{"compound": "Zn2CdMgO4", "space_group": "R3m", "method": "MACE-MPA-0+D3(BJ) (machine-learned potential)", "remark": "without LO-TO splitting", "top zone-centre optical mode [cm⁻¹]": 597}
{"compound": "Cd2SeSO8", "space_group": "Pm", "system": "+2% biaxial strain in the (001) plane", "method": "HSE06@PBE", "calculated band-gap energy [eV]": 3.89}